Calculated properties

According to one-shot HSE06 on r2SCAN+rVV10 orbitals and geometries, an unsupported (100) nanosheet comprising 6 cationic layers of orthorhombic Pca21-ZrO<sub>2</sub> (polar direction c, 3 O → 2 N exchanges at a density of 1 per 26 Å² on each side) (remark: not checked against measurements; the k-mesh can miss a band edge) has an electron affinity (from the bulk band edge, face with the higher vacuum level) of 2.71 eV and an electron affinity (from the bulk band edge, face with the lower vacuum level) of 2.66 eV.